According to DFT (PBEsol), AlBGa2P4 (R3m) has a crystal density of 3.470 g cm⁻³, a mean NN distance of 2.206 Å, a unit-cell edge length a of 3.693 Å, a length of lattice vector c of 36.60 Å and a mean first-shell distance ⟨R⟩ for the P site of 2.266 Å.